Calculations on Ca2SiTe4 [Imma, #74] (Imma order with 62% unlike pairs) with r²SCAN-L (remark: doubtful: it includes the strain energy of another functional's geometry) yield a formation enthalpy of -0.67 eV atom⁻¹. Calculations on Ti4RuAu [P4/mmm, #123] with AM05 (remark: doubtful: it includes the strain energy of another functional's geometry) yield a formation enthalpy of -0.44 eV atom⁻¹. Calculations on IrCo3Ag3Cu [P-4m2, #115] with PET-OMat-S (machine-learned potential) yield a formation enthalpy of 0.40 eV atom⁻¹. Calculations on MgAu2SnS4 [I-42m, #121] with r2SCAN meta-GGA yield a formation enthalpy of -0.48 eV atom⁻¹. Calculations on WPt4Cu3 [I4/mmm, #139] with HSE06 hybrid DFT (remark: doubtful: it includes the strain energy of another functional's geometry) yield a formation enthalpy of -0.24 eV atom⁻¹. Calculations on CrMo3C2N2 [P3m1, #156] with RPA@r²SCAN yield a formation enthalpy of -0.25 eV atom⁻¹. With DFT (PBEsol), we obtain for Ga2Sb4N3P3 [P3m1, #156] a formation enthalpy of 0.25 eV atom⁻¹. With SevenNet-0 (machine-learned potential), we obtain for AuAlSe2 [I-42d, #122] a formation enthalpy of -0.47 eV atom⁻¹. With DFT (PBEsol), we obtain for CeYAg4In2 [P4/mmm, #123] a formation enthalpy of -0.33 eV atom⁻¹. Calculations on PbGe8C [R3m, #160] with r2SCAN meta-GGA yield a formation enthalpy of 0.39 eV atom⁻¹. With HSE06 hybrid DFT, we obtain for Al7As3Bi4 [R3m] (remark: doubtful: it includes the strain energy of another functional's geometry) a formation enthalpy of -0.22 eV atom⁻¹. With r2SCAN meta-GGA, we obtain for CaSc2Pt3 [P4/mmm] a formation enthalpy of -1.22 eV atom⁻¹. Calculations on Sr2CoZnO2Te2 [P3m1, #156] with r2SCAN meta-GGA yield a formation enthalpy of -1.72 eV atom⁻¹. Calculations on silicon diselenide [C2/c, #15] with MACE-MPA-0 (machine-learned potential) yield a formation enthalpy of -0.23 eV atom⁻¹. When SiSe2 (phase not stated) is measured, the formation enthalpy is -177.6 kJ/mol (single crystal, 298.15 K, fluorine combustion calorimetry). Calculations on Pt3Pd2Cu [P-3m1, #164] with revTPSS yield a formation enthalpy of -0.07 eV atom⁻¹. With r2SCAN meta-GGA, we obtain for Y6N5F [C2/m, #12] a formation enthalpy of -2.18 eV atom⁻¹. Calculations on LaErCu2Si2 [P-3m1, #164] with PET-OMat-S (machine-learned potential) yield a formation enthalpy of -0.65 eV atom⁻¹. With HSE06 hybrid DFT, we obtain for TiNi5As [P4/mmm, #123] (remark: doubtful: it includes the strain energy of another functional's geometry) a formation enthalpy of -0.36 eV atom⁻¹. Calculations on Pt3Ni5 [P4/mmm] with BEEF-vdW yield a formation enthalpy of -0.05 eV atom⁻¹. Calculations on In4B2N5As [P3m1, #156] with MACE-MPA-0 (machine-learned potential) (remark: doubtful: it includes the strain energy of another functional's geometry) yield a formation enthalpy of 0.26 eV atom⁻¹. Calculations on LaScAl2O6 [R32] with r2SCAN meta-GGA yield a formation enthalpy of -3.55 eV atom⁻¹. Calculations on VNi2Ge [P2_1/m, #11] with RPA@r²SCAN yield a formation enthalpy of -0.24 eV atom⁻¹. Calculations on NiWSb2 [P6_3/mmc, #194] with DFT (PBEsol) yield a formation enthalpy of 0.17 eV atom⁻¹. With DFT (PBEsol), we obtain for copper vanadium selenide [Pmn2_1, #31] a formation enthalpy of -0.30 eV atom⁻¹. Calculations on L10 FeNi2Ga [I4/mmm, #139] with PET-OMat-S (machine-learned potential) yield a formation enthalpy of -0.21 eV atom⁻¹. Calculations on BAl4P4As [I-4, #82] with HSE06 hybrid DFT yield a formation enthalpy of -0.56 eV atom⁻¹. Calculations on Y3Co2In4 [P-6, #174] with DFT (PBEsol) yield a formation enthalpy of -0.43 eV atom⁻¹. With r2SCAN meta-GGA, we obtain for Ir4In3Sn3 [P2/m, #10] a formation enthalpy of -0.23 eV atom⁻¹. With vdW-DF2, we obtain for CdGaBiSe [R3m, #160] a formation enthalpy of -0.32 eV atom⁻¹. Calculations on HfPtS4 [I4_1md, #109] with r2SCAN meta-GGA yield a formation enthalpy of -0.84 eV atom⁻¹. Calculations on TiNbW2C3 [Cm, #8] with PET-OMat-S (machine-learned potential) yield a formation enthalpy of -0.42 eV atom⁻¹. With RPA@r²SCAN, we obtain for V3N [P6_322, #182] a formation enthalpy of -0.69 eV atom⁻¹.